Calculated properties

MACE-MPA-0 (machine-learned potential) gives orthorhombic Ge$_3$Si$_4$Sn (Cmm2) a mean atomic volume of 23 Å³/atom.
r²SCAN predicts that PdPbI6 (R-3m) has a mean atomic volume of 43 Å³/atom.
PBEsol predicts that tetragonal Mg$_4$MnSe$_4$Te (I$\bar{4}$) has a mean atomic volume of 27 Å³/atom.
PBEsol gives tetragonal PtTa$_2$ (I4/mcm) a mean atomic volume of 17 Å³/atom.
r²SCAN predicts that cubic Ru$_3$Si (Fm$\bar{3}$m) (remark: doubtful) has a mean atomic volume of 14 Å³/atom.
MACE-MPA-0 (machine-learned potential) predicts that Sm2CrMoO8 (I-4m2) (+1.5% uniaxial strain along [001]) has a mean atomic volume of 15 Å³/atom.
PBEsol predicts that orthorhombic GaIr$_2$Mn$_2$SiTi$_2$ (C222) (spins 120° spiral) has a mean atomic volume of 13 Å³/atom.
PBEsol gives monoclinic Ca$_6$Ge$_5$Si (C2) a mean atomic volume of 24 Å³/atom.
r²SCAN gives trigonal Ge$_5$Se$_5$SnTe (P3m1) a mean atomic volume of 25 Å³/atom.
HSE06 gives Pt7In (Fm-3m) a mean atomic volume of 16 Å³/atom.
MACE-MPA-0 (machine-learned potential) gives tetragonal CaFeIrP$_2$ (I$\bar{4}$m2) a mean atomic volume of 15 Å³/atom.
SevenNet-0 (machine-learned potential) predicts that monoclinic AuCu$_5$Ge$_2$Mg$_8$ (C2/m) (at 2 GPa) has a mean atomic volume of 16 Å³/atom.